DFT results

Crystal	Symmetry	Theory	Magnetic moment [μB/atom]
Cs2CdSn	Cmcm	r²SCAN+rVV10	0.00